Within HSE06 ΔSCF on r2SCAN+rVV10 geometries, a surface Al atom (bonded to 3 O, and to C of the adsorbate; 0.3 Å above the adsorbate-free surface's top heavy atom) beside intact adsorbed Pt(MeCp)Me3 on pristine (0001) facet of α-phase Al$_{2}$O$_{3}$ (surface coverage 0.73 nm⁻²) (remark: its lab check passed, but had no case like this) is found to have a binding energy offset of the aluminum 2p3/2 photoemission peak from the substrate's own peak of -0.47 eV.